First-principles data

gas-phase ion-pair formation e⁻ + MoCl5(SMe) → MoCl5⁻ + SMe⁺ + e⁻; ωB97M-V//ωB97X-D3(BJ) (remark: not checked against measurements; far from the other functionals; spin-contaminated); Eth (thermochemical, 0 K) 5.52 eV
gaseous Nb(NEt2)3, name: tris(diethylamido)niobium; ωB97M-V//ωB97X-D3(BJ); proportion of Nb 4d character in the extra electron's orbital in the optimised anion structure 90 %; excess-electron orbital RMS radius (optimised anion) 1.5 Å
the reaction CHC* → C2* + H* on Al/Co-terminated CoAl(110); harmonic transition-state theory on optB88-vdW//rev-vdW-DF2 (remark: the same calculation in rev-vdW-DF2 missed its lab check on barriers); log10 kf(200 °C) in s⁻¹ 0.3; log10 kf(300 °C) in s⁻¹ 2.6; log10 kf(400 °C) in s⁻¹ 4.2
Ru atom inserted into amorphous Zr41Si11N48, relaxed from the largest voids, mean over sites; RPBE on r2SCAN geometries (remark: the same calculation in r2SCAN missed its lab check; a learned potential made the glass; single hops understate the barrier to diffusion); minimum single-hop barrier 1.10 eV; solution energy at the saddle point of the lowest-barrier hop, relative to bulk Ru 1.69 eV